{"formula": "cesium tetradecahydrononaborate", "sg": "P-1", "xc": "r²SCAN", "electrons per atom (filled shells, Cs 5p)": 6.0, "band centre from the valence band top (filled shells, Cs 5p) [eV]": -7.37, "electrons per atom (filled shells, B 2p)": 2.5, "band centre from the valence band top (filled shells, B 2p) [eV]": -3.70, "electrons per atom (filled shells, H 1s)": 0.9, "band centre from the valence band top (filled shells, H 1s) [eV]": -3.90}
{"formula": "YbNiC2", "sg": "Amm2", "xc": "r²SCAN", "plasma frequency [eV]": 2.33, "rms Fermi velocity [×10⁵ m/s]": 1.31, "resistivity times mean free path [×10⁻¹⁶ Ω m²]": 20.1, "lowest plasma frequency [eV]": 1.06, "highest plasma frequency [eV]": 3.16, "resistivity times mean free path along best axis [×10⁻¹⁶ Ω m²]": 12.9}
{"formula": "YSc2Ag", "sg": "Pnma", "xc": "r²SCAN", "reflectance (450 nm) [%]": 50, "reflectance (550 nm) [%]": 56, "reflectance (633 nm) [%]": 57, "reflectance (650 nm) [%]": 56}
{"formula": "ε-silver vanadium oxide", "xc": "r2SCAN with spin–orbit coupling", "valence spin splitting [meV]": 0.00, "valence spin splitting coefficient α [eV Å]": 0.00, "conduction spin splitting [meV]": 0.00, "conduction spin splitting coefficient α [eV Å]": 0.00}